First-principles data

Q: What does WC give for a (010)-oriented Hg1 S1 Se2 Zn2 surface (Cm) (t_film = 4.0 Å)?
A: The E_vac − E_CBM is 3.41 eV.

Q: What does r2SCAN+rVV10 give for a neutral selenium-on-tellurium antisite defect (Se_Te) (site 4 of 6) in a sheet of Bi5 Sb1 Se3 Te6 (30-atom host supercell) (remark: doubtful)?
A: The E_vac − E_CBM is 4.79 eV.

Task: estimate the r2SCAN+D3(BJ) result for a (11-20)-oriented Br6 Hg2 Na1 Rb1 surface (R-3) (t_film = 10.7 Å).
Answer: E_vac − E_CBM 4.10 eV

Task: estimate the TM result for a sheet of PtSSe (Pm) (1 layer).
Answer: E_vac − E_CBM 4.37 eV